Computed values

We ran rev-vdW-DF2 on the reaction Co(CO)₃(NO)* → Co(CO)₃* + NO* on Co/Si-terminated CoSi(100) precovered with 4.3 I per nm² (supercell area of 1.17 nm²) and found that its Co–N distance in the transition state, breaking bond is 2.50 Å, its imaginary frequency of the transition state (magnitude, rigid slab) is 94 1/cm, its total net Bader charge of the adsorbed species in the TS geometry is -0.43 e and its ΔZPE‡ (forward) is 0.00 eV.